Calculated properties

With PET-OMAD-S (machine-learned potential), we obtain for the (100) surface of Ti4MoIr3 in I4/mmm (10.9 Å film) a γ_surf of 2.39 J/m2. Calculations on Ti substituting for Ta (next to 8 Mo and 6 Ta) in Ta3Mo5 in I4mm (1 in 12) with optB88-vdW (remark: doubtful: it includes the strain energy of another functional's geometry) yield an energy of substitution of 0.06 eV. Calculations on a neutral nickel vacancy in AlCuNiZr in P-3m1 (32 atoms per supercell, pure elements as reference) with r2SCAN meta-GGA yield an energy of formation of 1.90 eV. Calculations on CuMgP(1 1 0) in F-43m (d_slab = 10.2 Å) with r2SCAN meta-GGA yield an E_vac − E_CBM of 3.18 eV. With r2SCAN meta-GGA, we obtain for a neutral arsenic vacancy (site 3 of 4) in AlGa₂As₃ in R3 (48-atom supercell) (remark: doubtful) a computed widest DOS gap near the Fermi level E_F of 1.013 eV. Calculations on Cd₂MgSTe₂(11-20) in P3m1 (d_slab = 6.6 Å) with SG4 (remark: doubtful: it includes the strain energy of another functional's geometry) yield a γ_surf of 0.28 J/m2. Experiment gives ZrO2 (P42/nmc) a band gap of 5.8 eV (tetragonal). Calculations on ZrO2 in P42/nmc with HSE06 hybrid DFT yield a computed widest DOS gap near the Fermi level E_F of 5.739 eV and a computed energy gap between occupied and unoccupied states of 5.739 eV. Calculations on Co₃FeSc₂(10-10) in P6₃/mmc (d_slab = 8.4 Å) with HSE06 hybrid DFT (remark: doubtful: it includes the strain energy of another functional's geometry) yield a γ_surf of 1.65 J/m2.